Sb2STe2 (Cm), selenium at the sulfur position (3-fold site), substitution level 1/6 | LDA (remark: doubtful: it includes the strain energy of another functional's geometry) | substitution energy 0.04 eV
SiTe (Cmc2_1) | rVV10 | energy of formation 0.03 eV/atom